gaseous Rh(iPr-amd)(CO), name: carbonyl(N,N'-diisopropylacetamidinato)rhodium by G0W0@ωB97X-D3(BJ)//ωB97X-D3(BJ) (remark: not checked against measurements) → vertical ionization energy from occupied level 13 (counted from the HOMO, degenerate levels as one) 13.7 eV, vertical ionization energy from occupied level 14 (counted from the HOMO, degenerate levels as one) 14.3 eV, vertical ionization energy from occupied level 15 (counted from the HOMO, degenerate levels as one) 14.7 eV, vertical ionization energy from occupied level 16 (counted from the HOMO, degenerate levels as one) 15.0 eV, vertical ionization energy from occupied level 17 (counted from the HOMO, degenerate levels as one) 15.0 eV, vertical ionization energy from occupied level 18 (counted from the HOMO, degenerate levels as one) 15.2 eV
gaseous W(CO)2(NH3), name: amminedicarbonyltungsten by G0W0@ωB97X-D3(BJ)//ωB97X-D3(BJ) (remark: not checked against measurements) → vertical ionization energy from occupied level 13 (counted from the HOMO, degenerate levels as one) 16.7 eV, vertical ionization energy from occupied level 14 (counted from the HOMO, degenerate levels as one) 17.6 eV, vertical ionization energy from occupied level 15 (counted from the HOMO, degenerate levels as one) 19.2 eV, vertical ionization energy from occupied level 16 (counted from the HOMO, degenerate levels as one) 30.3 eV, vertical ionization energy from occupied level 17 (counted from the HOMO, degenerate levels as one) 32.2 eV
gaseous W(CO)5(thf), name: pentacarbonyl(tetrahydrofuran)tungsten by G0W0@ωB97X-D3(BJ)//ωB97X-D3(BJ) (remark: not checked against measurements) → vertical ionization energy from occupied level 13 (counted from the HOMO, degenerate levels as one) 15.4 eV, vertical ionization energy from occupied level 14 (counted from the HOMO, degenerate levels as one) 15.9 eV, vertical ionization energy from occupied level 15 (counted from the HOMO, degenerate levels as one) 15.9 eV, vertical ionization energy from occupied level 16 (counted from the HOMO, degenerate levels as one) 16.1 eV, vertical ionization energy from occupied level 17 (counted from the HOMO, degenerate levels as one) 17.5 eV, vertical ionization energy from occupied level 18 (counted from the HOMO, degenerate levels as one) 18.0 eV
gaseous Sn(CF3), name: (trifluoromethyl)tin by G0W0@ωB97X-D3(BJ)//ωB97X-D3(BJ) (remark: not checked against measurements) → vertical ionization energy from occupied level 13 (counted from the HOMO, degenerate levels as one) 37.3 eV, vertical ionization energy from occupied level 14 (counted from the HOMO, degenerate levels as one) 39.7 eV
gaseous CF3CH2, name: 2,2,2-trifluoroethyl radical by G0W0@ωB97X-D3(BJ)//ωB97X-D3(BJ) (remark: not checked against measurements) → vertical ionization energy from occupied level 13 (counted from the HOMO, degenerate levels as one) 25.3 eV, vertical ionization energy from occupied level 14 (counted from the HOMO, degenerate levels as one) 26.0 eV, vertical ionization energy from occupied level 15 (counted from the HOMO, degenerate levels as one) 38.2 eV, vertical ionization energy from occupied level 16 (counted from the HOMO, degenerate levels as one) 40.9 eV
gaseous Co(CO)2(NO)(CNMe), name: dicarbonyl(methyl isocyanide)(nitrosyl)cobalt by G0W0@ωB97X-D3(BJ)//ωB97X-D3(BJ) (remark: not checked against measurements; spin-contaminated) → vertical ionization energy from occupied level 13 (counted from the HOMO, degenerate levels as one) 14.6 eV, vertical ionization energy from occupied level 14 (counted from the HOMO, degenerate levels as one) 15.4 eV, vertical ionization energy from occupied level 15 (counted from the HOMO, degenerate levels as one) 15.7 eV, vertical ionization energy from occupied level 16 (counted from the HOMO, degenerate levels as one) 16.2 eV, vertical ionization energy from occupied level 17 (counted from the HOMO, degenerate levels as one) 16.7 eV, vertical ionization energy from occupied level 18 (counted from the HOMO, degenerate levels as one) 16.9 eV
gaseous OsO2F2, name: difluorodioxoosmium by G0W0@ωB97X-D3(BJ)//ωB97X-D3(BJ) (remark: not checked against measurements) → vertical ionization energy from occupied level 13 (counted from the HOMO, degenerate levels as one) 31.6 eV, vertical ionization energy from occupied level 14 (counted from the HOMO, degenerate levels as one) 36.6 eV
gaseous Ga(OMe)2, name: dimethoxogallium by G0W0@ωB97X-D3(BJ)//ωB97X-D3(BJ) (remark: not checked against measurements) → vertical ionization energy from occupied level 13 (counted from the HOMO, degenerate levels as one) 16.4 eV, vertical ionization energy from occupied level 14 (counted from the HOMO, degenerate levels as one) 21.8 eV, vertical ionization energy from occupied level 15 (counted from the HOMO, degenerate levels as one) 22.1 eV, vertical ionization energy from occupied level 16 (counted from the HOMO, degenerate levels as one) 26.4 eV, vertical ionization energy from occupied level 17 (counted from the HOMO, degenerate levels as one) 30.4 eV
gaseous RuI(CO)2, name: dicarbonyliodoruthenium by G0W0@ωB97X-D3(BJ)//ωB97X-D3(BJ) (remark: not checked against measurements) → vertical ionization energy from occupied level 13 (counted from the HOMO, degenerate levels as one) 16.9 eV, vertical ionization energy from occupied level 14 (counted from the HOMO, degenerate levels as one) 19.6 eV, vertical ionization energy from occupied level 15 (counted from the HOMO, degenerate levels as one) 20.4 eV, vertical ionization energy from occupied level 16 (counted from the HOMO, degenerate levels as one) 35.4 eV
gaseous MoOBr3, name: tribromooxomolybdenum by G0W0@ωB97X-D3(BJ)//ωB97X-D3(BJ) (remark: not checked against measurements) → vertical ionization energy from occupied level 13 (counted from the HOMO, degenerate levels as one) 14.7 eV, vertical ionization energy from occupied level 14 (counted from the HOMO, degenerate levels as one) 14.8 eV, vertical ionization energy from occupied level 15 (counted from the HOMO, degenerate levels as one) 24.4 eV, vertical ionization energy from occupied level 16 (counted from the HOMO, degenerate levels as one) 29.1 eV
gaseous GaEt2, name: diethylgallium by G0W0@ωB97X-D3(BJ)//ωB97X-D3(BJ) (remark: not checked against measurements) → vertical ionization energy from occupied level 13 (counted from the HOMO, degenerate levels as one) 23.7 eV, vertical ionization energy from occupied level 14 (counted from the HOMO, degenerate levels as one) 23.8 eV, vertical ionization energy from occupied level 15 (counted from the HOMO, degenerate levels as one) 25.5 eV
gaseous Cu(OH)(Me-amd), name: (N,N'-dimethylacetamidinato)(hydroxo)copper by G0W0@ωB97X-D3(BJ)//ωB97X-D3(BJ) (remark: not checked against measurements) → vertical ionization energy from occupied level 13 (counted from the HOMO, degenerate levels as one) 11.9 eV, vertical ionization energy from occupied level 14 (counted from the HOMO, degenerate levels as one) 12.1 eV, vertical ionization energy from occupied level 15 (counted from the HOMO, degenerate levels as one) 12.3 eV, vertical ionization energy from occupied level 16 (counted from the HOMO, degenerate levels as one) 12.5 eV, vertical ionization energy from occupied level 17 (counted from the HOMO, degenerate levels as one) 12.5 eV, vertical ionization energy from occupied level 18 (counted from the HOMO, degenerate levels as one) 13.2 eV